Zn2SeTe in I-42d, no. 122, (110) slab, thickness t = 18.6 Å
functional: Stillinger-Weber (force field)
surface energy: 0.82 J/m2

calcite CaCO3 in R-3c
functional: DFT-LDA
calculated largest energy gap near the Fermi level: 4.946 eV
calculated highest occupied to lowest unoccupied eigenvalue gap: 4.946 eV

intermetallic VIr2Al8 in Immm, no. 71, (001) slab, thickness t = 5.5 Å
functional: HISS+SOC
remark: doubtful: it includes the strain energy of another functional's geometry
surface energy: 2.39 J/m2

PtSSe in R-3m, Rh substituting for Pt, 1 in 8
functional: HSE06+D3(BJ)
remark: doubtful: it includes the strain energy of another functional's geometry
ΔE_sub: -0.43 eV

silver zirconium chloride Ag2ZrCl6 in R-3, no. 148, (10-11) slab, thickness t = 10.9 Å
functional: GGA-PBEsol
calculated minimum direct energy gap: 2.413 eV

scandium titanium nitride ScTi2N2 in Immm, no. 71
functional: PET-MAD-S 1.6 (machine-learned potential)
remark: without LO-TO splitting
ω_max(Γ): 570 1/cm

Co2Al2Ge in P-3m1, neutral Ge-on-Al antisite, 30-atom cell, from the pure elements
functional: GGA-PBEsol
ΔEf: 0.16 eV

Ga3NAsSb in Imm2, no. 44, (010) slab, thickness t = 7.8 Å
functional: GGA-PBEsol
surface energy: 0.37 J/m2

Ti2Mo2S7Te in P3m1, neutral Te-on-S antisite (site 6 of 7), 36-atom cell
functional: PBEsol+DMFT
highest long-lived on-site d-electron moment in the paramagnetic (PM) phase: 0.332 Bohr magnetons
instantaneous d-shell moment (maximum over sites): 1.741 Bohr magnetons

TaSnS2Se2 in P-3m1, Sb substituting for S, 1 in 8
functional: PET-OMat-S (machine-learned potential)
remark: doubtful: it includes the strain energy of another functional's geometry
ΔE_sub: 1.69 eV

magnesium vanadium oxide MgVO3 in Cmcm, no. 63, arsenic substitutional on oxygen (4-fold site), 1 out of 18
functional: r2SCAN+D3(BJ)-ATM
calculated largest energy gap near the Fermi level: 0.800 eV
calculated highest occupied to lowest unoccupied eigenvalue gap: 0.800 eV

As3Se2 in R-3m, no. 166, lead substitutional on arsenic (3-fold site), 1 out of 21
functional: r2SCAN+rVV10
DOS within ~0.4 eV of EF: 0.292 states/eV per atom

intermetallic Sc4ZrAg5 in P4/mmm, no. 123, (110) slab, thickness t = 4.7 Å
functional: HSE
remark: doubtful: it includes the strain energy of another functional's geometry
surface energy: 1.27 J/m2

NiTeO4 in Imma, no. 74, (110) slab, thickness t = 4.3 Å
functional: HSE
remark: not the ground state
maximum atom-resolved spin moment: 1.712 Bohr magnetons

Ti3Pd3Ge2Si in P-62m, no. 189
functional: DFT-LDA
remark: doubtful: it includes the strain energy of another functional's geometry
heat of formation: -0.80 eV atom⁻¹

Ge3Si in Pmc2_1, no. 26
functional: HSE
calculated largest energy gap near the Fermi level: 0.741 eV
calculated highest occupied to lowest unoccupied eigenvalue gap: 0.741 eV

InAl4P2As3 in Cm, no. 8
functional: r²SCAN
V/N: 22.9 Å3/atom

Sc8As4S3 in C2/m, no. 12, tungsten substitutional on scandium (next to 2 As and 3 S), 1 out of 16
functional: MS-PBEl
DOS within ~0.4 eV of EF: 0.407 states/eV per atom

zirconium platinum germanide ZrPtGe in P6_3mc, no. 186, (11-20) slab, thickness t = 6.4 Å
functional: HSE
DOS within ~0.2 eV of EF: 0.549 states/eV per atom

cadmium mercury oxide Cd4HgO5 in C2/m, no. 12
functional: v2-sregTM
DOS within ~0.4 eV of EF: 0.338 states/eV per atom

intermetallic CaAg6Ga4 in P-6m2, no. 187, cadmium substitutional on gallium (9-fold site), 1 out of 12
functional: PET-OMat-S (machine-learned potential)
ΔE_sub: 0.32 eV

La2Ni2GeSi in P-6m2, no. 187, cobalt substitutional on nickel (next to 3 Ge), 1 out of 8
functional: GGA-PBEsol
DOS within ~0.4 eV of EF: 0.939 states/eV per atom

Zr2PbC MAX phase, (11-20) slab, thickness t = 8.4 Å
functional: vdW-DF3-opt1
remark: doubtful: it includes the strain energy of another functional's geometry
surface energy: 2.02 J/m2

In2Ga6As3PSb4 in Fmm2, no. 42
functional: HSE
calculated VBM–CBM gap: 0.54 eV

CaCu2Sb2O4Se2 in P-1, no. 2, phosphorus substitutional on selenium, 1 out of 8
functional: r²SCAN
remark: doubtful: it includes the strain energy of another functional's geometry
ΔE_sub: 1.06 eV

hexagonal Ti5Si3, lead substitutional on titanium (8-fold site), 1 out of 30
functional: r²SCAN
ΔE_sub: 4.49 eV

strontium tin sulfide Sr2SnS3 in C2/c, no. 15
functional: HSE
remark: doubtful: it includes the strain energy of another functional's geometry
heat of formation: -1.67 eV atom⁻¹

sodium thallium arsenide Na2TlAs in P2_1/m, no. 11, lead substitutional on sodium (next to 4 As, 5 Na and 3 Tl), 1 out of 24
functional: GGA-PBEsol
ΔE_sub: 0.85 eV

HfPdGe in P63mc, neutral Hf vacancy, 36-atom cell, from the pure elements
functional: GGA-PBEsol
ΔEf: 3.14 eV

Nb2BAs in P6_3/mmc, no. 194
functional: r²SCAN
a-axis length: 3.385 angstrom
c-axis lattice parameter: 12.01 angstrom
ρ: 7.565 g/cm³
average nearest-neighbor distance: 2.386 angstrom
minimum atomic pair distance r_min: 2.297 angstrom

Zn4SSe3 in P-43m, no. 215, antimony substitutional on sulfur, 1 out of 4
functional: GAM
ΔE_sub: 2.63 eV

YCoAl2 in Cmcm, (001) surface, 14.0 Å film
functional: r²SCAN
DOS within ~0.2 eV of EF: 0.645 states/eV per atom